Simulation summary

Calculations on a (010)-oriented orthorhombic Sr₂Ga₃ surface (space group Cmcm, #63) with r2SCAN yield a surface energy of 0.4 J m-2.
With r2SCAN, we obtain for a (21̄1̄6)-oriented surface of akimotoite (magnesium metasilicate) a surface energy of 1.3 J m-2.
With r2SCAN+rVV10, we obtain for La2TeI2 (space group R-3m) a bulk modulus K of 23 GPa.
With r2SCAN+rVV10, we obtain for monoclinic Ag₃InI₆ (space group P2₁, #4) a cell volume per atom of 37 Å3/atom.
Calculations on CuAlSnS4 (space group Imma) with r2SCAN yield a lowest antisite pair formation energy of 0.03 eV.
With HSE06, we obtain for monoclinic AgCdGaTe₃ (space group Cm, #8) an enthalpy of formation of -0.4 eV per atom.
With r2SCAN+rVV10, we obtain for orthorhombic Mg₂HgS₃ (space group Fdd2, #43) a net spin moment of 0.0 Bohr magnetons per atom.
Calculations on RaErAuTe3 (space group Cmcm) with r2SCAN+rVV10 yield a ρ of 8.36 g/cm³ and an E_compound − E_competing phases of -10 meV/atom.
With r2SCAN, we obtain for monoclinic Pt₁₁ZnGe₂₄ (space group P2/m, #10) a ρ of 10.27 g/cm³, an E_compound − E_competing phases of 42 meV/atom, a crystal binding energy relative to isolated atoms of 4.64 eV per atom and a DOS at the Fermi level of 0.30 per eV per atom.
With r2SCAN+U+rVV10, we obtain for Ruddlesden-Popper Sr2TiO4 (space group I4/mmm) a G of 84 GPa and a Young's modulus E of 212 GPa.
Calculations on trigonal HgSb₂ (space group P3̄m1, #164) with RPA on RPBE's orbitals, for r2SCAN's lowest face yield a surface energy in the random phase approximation of 0.31 J m-2.
Calculations on ZrSnO3 (space group R-3) with HSE06+D3 yield a computed band-gap energy of 2.8 eV.
With DD-r2SCANH, we obtain for diaspore (aluminum oxyhydroxide) (space group Pnma, #62) a computed band-gap energy of 9.8 eV.
Calculations on a (011̄2)-oriented rhombohedral PbMgF₆ surface (space group R3̄, #148) with HSE06, as a correction to r2SCAN+rVV10 yield an IP (HSE06) of 12.30 eV and a hybrid-functional (HSE06) electron affinity at the most stable facet of 6.87 eV.
Calculations on orthorhombic La₂WN₃ (space group Immm, #71) with r2SCAN yield a computed band-gap energy of 0.0 eV.
With r2SCAN+U, we obtain for honeycomb layered Na₃Co₂SbO₆ a ρ of 5.05 g/cm³ and an E_compound − E_competing phases of -50 meV/atom.
With HSE06, we obtain for monoclinic Ba₂MnO₃ (space group C2/c, #15) a computed minimum direct band gap of 3.28 eV.
Calculations on a zirconium atom occupying a tantalum lattice site in monoclinic Ta₃O₆N (space group Cm, #8) with the study of a defect (r2SCAN, against HSE06's band edges) yield a defect formation energy at mid-gap under the most favorable growth conditions of 1.86 eV.
With vdW-DF-cx, we obtain for Sr3Ir (space group Cmcm) a cell volume per atom of 35 Å3/atom.
Calculations on a (100)-oriented cubic perovskite potassium tantalate surface with r2SCAN yield an E_vac − E_VBM of 4.7 eV.
With r2SCAN+rVV10, we obtain for the neutral copper vacancy in tetragonal Sc₅Cu₄Ag (space group P4/mmm, #123) a net magnetic moment of the vacancy supercell relative to the pristine supercell of 0.00 μ_B.
Calculations on BaCu3O4 (space group Cmmm) with r2SCAN yield a site magnetic moment (max.) of 0.57 μ_B and a magnetisation μ0M of 0.00 T.
With HSE06, we obtain for monoclinic Mg₄CdAl₃Cr₄S₁₆ (space group P2/m, #10) a ρ of 3.13 g/cm³ and an E_compound − E_competing phases of 68 meV/atom.
Calculations on hexagonal PrNiZn (space group P6̄2m, #189) with r2SCAN yield a cell volume per atom of 19 Å3/atom.